DFT results

Sb3Se3O (P63/m, #176) / LDA (remark: doubtful) / density of states within about 0.4 eV of the Fermi energy: 0.305 states/eV per atom
BaZnPb2 (I4/mmm, #139), +0.5% uniaxial strain along [110] / PBEsol / density of states within about 0.2 eV of the Fermi energy: 0.475 states/eV per atom / strain energy E_s: 0.084 meV per atom / applied uniaxial stress (σ > 0 for tension): 0.228 GPa